First-principles data

We ran r²SCAN on tetragonal AsNbPd5 in P4/mmm, #123 and found that its occupation n_4p per As atom is 3.6 and its barycentre of the filled part of the As 4p band referenced to the Fermi energy is -4.98 eV. We ran r²SCAN on Hf2TiNiRh2Al3 in Amm2 and found that its occupation n_4d per Rh atom is 8.3, its barycentre of the filled part of the Rh 4d band referenced to the Fermi energy is -3.20 eV, its occupation n_3p per Al atom is 2.4 and its barycentre of the filled part of the Al 3p band referenced to the Fermi energy is -3.09 eV.